{"formula": "BiCK2O7P", "sg": "P2_1/m", "case": "uniaxial strain ∥ [100]: +3%", "xc": "PET-MAD-S 1.6 (machine-learned potential)", "volume per atom [A^3/atom]": 17.4}